Task: estimate the LAK result for a stack of monoclinic HfO2(001) between TaN(001) electrodes (interface no. 1) (remark: one small model of the interface; the same calculation in HSE06 failed its lab check).
Answer: SBH for electrons at the metal/oxide contact 0.70 eV

Q: What does DFT (PBEsol) give for a stack of amorphous Al2O3 between TiN(001) electrodes with 5.2 extra O atoms/nm² (interface no. 2) (remark: one small model of the interface; the same calculation in HSE06 failed its lab check)?
A: The SBH for electrons at the metal/oxide contact is 1.51 eV.

Q: What does hybrid DFT (HSE06) give for a stack of monoclinic HfO2(010) between Mo(110) electrodes with 5.6 more O per nm² (interface no. 1) (remark: one small model of the interface; this method failed its lab check)?
A: The SBH for electrons at the metal/oxide contact is 1.72 eV.

Task: estimate the DFT (r2SCAN) result for a stack of monoclinic ZrO2(010) between TiN(001) electrodes with 5.5 more O per nm² (interface 2) (remark: one small model of the interface; the same calculation in HSE06 failed its lab check).
Answer: SBH for electrons at the metal/oxide contact 1.52 eV

Q: What does hybrid DFT (HSE06) give for a stack of amorphous HfO2 between TiN(001) electrodes with 5.2 extra O atoms/nm² (interface no. 2) (remark: one small model of the interface; this method failed its lab check)?
A: The SBH for electrons at the metal/oxide contact is 3.01 eV.

Q: What does LAK give for a Pt(111)/a-SiO2/Pt(111) stack (interface no. 2) (remark: one small model of the interface; run without spin; the same calculation in HSE06 failed its lab check)?
A: The SBH for electrons at the metal/oxide contact is 3.38 eV.

Task: estimate the hybrid DFT (HSE06) result for a stack of monoclinic HfO2(001) between TaC(001) electrodes (interface no. 1) (remark: one small model of the interface; this method failed its lab check).
Answer: SBH for electrons at the metal/oxide contact 0.86 eV

Q: What does DFT (PBEsol) give for a W(110)/a-HfO2/W(110) stack with 6.2 additional O atoms per nm² (interface no. 2) (remark: one small model of the interface; the same calculation in HSE06 failed its lab check)?
A: The SBH for electrons at the metal/oxide contact is 0.79 eV.

Task: estimate the DFT (r2SCAN) result for a Ru(0001)/a-Al2O3/Ru(0001) stack (interface no. 2) (remark: one small model of the interface; the same calculation in HSE06 failed its lab check).
Answer: SBH for electrons at the metal/oxide contact 1.63 eV

Task: estimate the hybrid DFT (HSE06) result for a stack of orthorhombic Hf0.5Zr0.5O2 between W(001) electrodes with 6.0 more O per nm² (interface no. 1) (remark: one small model of the interface; this method failed its lab check).
Answer: SBH for electrons at the metal/oxide contact 1.60 eV

Q: What does DFT (PBEsol) give for a stack of amorphous Al2O3 between Mo(110) electrodes (interface 1) (remark: one small model of the interface; the same calculation in HSE06 failed its lab check)?
A: The SBH for electrons at the metal/oxide contact is 1.10 eV.

Q: What does DFT (r2SCAN) give for a stack of amorphous Al2O3 between W(110) electrodes (interface 2) (remark: one small model of the interface; the same calculation in HSE06 failed its lab check)?
A: The SBH for electrons at the metal/oxide contact is 1.12 eV.

Q: What does hybrid DFT (HSE06) give for a Mo(110)/a-SiO2/Mo(110) stack with 1.8 additional O atoms per nm² (interface no. 2) (remark: one small model of the interface; this method failed its lab check)?
A: The SBH for electrons at the metal/oxide contact is 2.90 eV.

Task: estimate the DFT (r2SCAN) result for a stack of amorphous Ta2O5 between TiN(001) electrodes with 5.2 extra O atoms/nm² (interface no. 2) (remark: one small model of the interface; the same calculation in HSE06 failed its lab check).
Answer: SBH for electrons at the metal/oxide contact 1.66 eV

Q: What does LAK give for a stack of orthorhombic Hf0.5Zr0.5O2 between TiN(111) electrodes (interface no. 1) (remark: one small model of the interface; the same calculation in HSE06 failed its lab check)?
A: The SBH for electrons at the metal/oxide contact is 0.50 eV.

Task: estimate the hybrid DFT (HSE06) result for a stack of amorphous Al2O3 between TaN(001) electrodes with 4.8 extra O atoms/nm² (interface no. 1) (remark: one small model of the interface; this method failed its lab check).
Answer: SBH for electrons at the metal/oxide contact 1.53 eV

Q: What does hybrid DFT (HSE06) give for a stack of amorphous HfO2 and amorphous SiO2 between TiN(001) electrodes with 1.7 more O per nm² (interface 2 (with the amorphous SiO2)) (remark: one small model of the interface; this method failed its lab check)?
A: The SBH for electrons at the metal/oxide contact is 3.00 eV.